Calculated properties

Al2 N4 Sn1 Zn1 (space group Pm) | r2SCAN | shortest Al nearest-neighbour distance: 1.866 Å | largest Al–ligand distance in the first coordination shell: 2.019 Å